DFT results

At the r2SCAN+rVV10 level, amorphous HfO$_2$ with 6.7 OH/nm² after adsorption of 0.8 HCl/nm² (in-plane supercell area: 1.20 nm2) (remark: a rebuilt layer, which a real surface needn't reach; from a provisional projection; one patch of a glass that a learned potential made) shows a mean Cl-Hf ICOHP (added Cl bonded to 1 Hf) of -3.40 eV and a mean Cl-Hf bond order ICOBI (added Cl bonded to 1 Hf) of 0.51.